DFT results

MoO₂(OH)⁻ formation by electron attachment to gas-phase MoO₂Cl(OH) with loss of a neutral chlorine atom | PBE0-D3(BJ)//ωB97X-D3(BJ) (remark: not checked against measurements) | Eth (thermochemical, 0 K) 2.51 eV